Simulation summary

| Compound | Space group | Case | Theory | Remark | Result |
|---|---|---|---|---|---|
| CH₃C(CH₂)CH₂/Ru(10-15) | - | - | rev-vdW-DF2 | - | d_min(C–Ru), adsorbate C to surface Ru 2.13 Å; maximum C-C bond length within the adsorbate 1.50 Å |
| InGaZnO4 | P2/m | Zn on Ga's site, with its cations ordered, in its lowest form at each charge | DFT-HSE06 | the supercell may bias an open shell's anisotropy; not checked against measurements | defect level E(0/-1) − Ev, hydrostatic strain with ΔV/V₀ = -1.5% 0.621 eV; defect level E(0/-1) − Ev, hydrostatic strain with ΔV/V₀ = +1.5% 0.679 eV; (0/-1) charge transition level above the VBM at -2% biaxial strain in the (001) plane 0.727 eV; (0/-1) charge transition level above the VBM at +2% biaxial strain in the (001) plane 0.554 eV; defect level E(0/-1) − Ev, uniaxially stressed along [100] to -1% strain 0.647 eV; defect level E(0/-1) − Ev, uniaxially stressed along [100] to +1% strain 0.656 eV |
| clean W(110) | - | C atom (in C2H4O; bonded to 3 H and C, and to W of the surface) of reacted acetic acid (split into C2H4O (on W) and O (on W)), coverage 0.88 per nm² | r²SCAN on r²SCAN+rVV10 geometries | other products may be lower | ground-state Bader charge of C -0.10 e; q_Bader(C) with the core hole (hole charge included) -1.12 e; core-hole-induced increase in the adsorbate's Bader electron count (overestimates CT) 0.63 |
| SiF₄ adsorbed on the α-cristobalite SiO₂ (101) surface with 2.4 OSiMe3 nm⁻² and 2.4 OH nm⁻² | - | coverage 0.61 per nm², intact | r²SCAN+rVV10 | not checked against measurements; one of several forms of this termination; at best metastable, as a reacted form is lower in r2SCAN+rVV10 | adsorption energy, negative when adsorption is favourable -0.44 eV |
| ligand-exchange intermediate for IrF₆(g) + BCl₃(g) → IrClF₅(g) + BCl₂F(g) | - | quartet, whose only reacting bonds are the old Ir-F and the new B-F | r²SCAN-D4//ωB97X-D3(BJ) | not checked against measurements; strong spin-orbit coupling is left out | relative enthalpy at 298 K (vs. separated reactants) 83.0 kJ mol⁻¹ |
| elementary step CHC* + * → CH* + C* on Mo(110) | - | - | r²SCAN+rVV10//rev-vdW-DF2 | not checked against measurements | reaction energy with each species adsorbed separately -0.08 eV |
| a-Si₄O₅N₂ | - | one He atom, at one cell's lowest site, centred 2.94 Å from the nearest atom of the undisturbed glass, closest contact He to O 2.94 Å | r²SCAN+rVV10 | not checked against measurements; a learned potential made the glass | gas insertion energy E_ins (w.r.t. the free gas, negative for binding) -0.04 eV; ZPE correction to the solution energy 0.02 eV |
| amorphous Ga-Zn oxide (Ga:Zn = 1:1) | - | H atom (neighbours Ga at 1.63 Å (which has 4 O), Zn at 1.86 Å (4 O); nearest O at 2.52 and 2.54 Å) at an O vacancy holding one H (charge 0; as H on metal; the missing O was bonded to 2 Ga and 1 Zn; nearest metals Zn at 1.8 Å, Ga at 1.9 Å, Zn at 2.5 Å, Ga at 2.8 Å and Ga at 3.3 Å) | HSE06 on r²SCAN geometries | a learned potential made the glass; this form is never the stable one in HSE06 | local s spin magnetization inside the PAW sphere 0.001 electrons |
| baddeleyite-type hafnium oxide | - | Mo at the Hf position (Mo_Hf), net spin 0 μB at charge +2 and 1 μB at charge +1 | HISS | such values missed their lab check | spectral width of the emission at T = 0 K (e⁻ capture, initial q = +2) 0.58 eV |
| freestanding 1T-SnS₂ monolayer with one H adatom | - | - | r²SCAN+rVV10 | such values missed their lab check | (1+/0) CTL above the VBM 1.49 eV; (1+/0) CTL below the CBM 0.46 eV; ε(+1/0) vs. vacuum -5.62 eV; (0/1-) CTL above the VBM 2.05 eV; (0/1-) CTL below the CBM -0.09 eV; ε(0/-1) vs. vacuum -5.07 eV |
| reaction [Zr(OH)₂(H₂O)₆]²⁺ + C₄H₆O₆ ⇌ [Zr(C₄H₄O₆)(H₂O)₆]²⁺ + 2 H₂O in aqueous solution | - | ligand, in any protonation state: L-tartrate | PBE0-D3(BJ)/SMD//B3LYP-D4 with no outer waters | not checked against measurements, and ωB97M-V/SMD's mean absolute error on binding constants is 8.1 log units | logarithm of the equilibrium constant (log_10 K) at 25 °C 9.0 |
| F-adsorbed diamond(100) (θ = 19.8 F/nm², clean starting surface: 2×1, symmetric dimers) | - | 1.01 nm² cell | r²SCAN+rVV10 | a rebuilt layer, which a real surface needn't reach; r2SCAN+rVV10's magnetism here may be an artefact; this coverage is unstable against its neighbours, or a lower structure was missed | mean Bader charge before modification of surface C bonded to 1 F of the added atoms -0.04 e; avg. Bader partial charge, surface C carrying 1 added F, after modification 0.66 e; mean C–C back-bond length before modification, for back bonds that stay intact, surface C bonded to 1 of the added F 1.469 Å; average length of the unbroken C–C back bonds after surface modification, for surface C atoms with 1 added F attached 1.568 Å |
| gas-phase reaction Si(NMe2)3(OPh) → Si(NMe2)3 + OPh | - | - | a collision-limit estimate on CCSD(T)//PBE0-D3(BJ) | not checked against measurements | maximum possible log10 k∞ at 200 °C, k∞ in s⁻¹ -28.4; maximum possible log10 k∞ at 300 °C, k∞ in s⁻¹ -19.7; maximum possible log10 k∞ at 400 °C, k∞ in s⁻¹ -13.7 |
| C5H5 adsorbate layer on Al₃Sc(111) terminated by both Al and Sc | - | 2.03 nm² cell | rev-vdW-DF2 | - | Φ(θ = 2.0 nm⁻²) 3.96 eV; average net Bader charge on each adsorbate at 2.0 nm^-2 -0.61 e; Φ(θ = 2.5 nm⁻²) 3.96 eV; average net Bader charge on each adsorbate at 2.5 nm^-2 -0.62 e |
| amorphous oxide of In and Ga in the atomic ratio 1:1 | - | In atom (bonded to 5 O; 2.77 Å from the defect) at interstitial H (charge -1; as a hydroxyl; nearest metals Ga at 2.5 Å, In at 2.6 Å, In at 2.8 Å, In at 2.9 Å and In at 3.0 Å) | LAK on r²SCAN geometries | such values missed their lab check, which had only other elements; a learned potential made the glass; metals trap two of the electrons, and in HSE06 such forms are almost never as stable as charge +1; includes a lasting rearrangement of the glass; the sign means little, as η is near 1 | ¹¹⁵In quadrupolar coupling constant C_Q -272 MHz |
| the aqueous cleavage of the Ge-Ge bond of GeH(SiH3)2-GeH3 (a cluster model of SiGe) by OH⁻ | - | 3 further explicit waters, etchant at 1 mol/L, direct path with no adduct | ωB97M-V/SMD//B3LYP-D4 | this method missed its lab check; the change with temperature is unreliable; ωB97M-V's barriers for Ge and SiGe are far above those from measured etch rates | ΔG‡ at 80 °C (maximum rise in G from the reactants or any prior minimum) 126.9 kJ mol⁻¹; lg(k/s⁻¹) per bond from Eyring theory at 80 °C and c(etchant) = 1 mol/L -5.9 |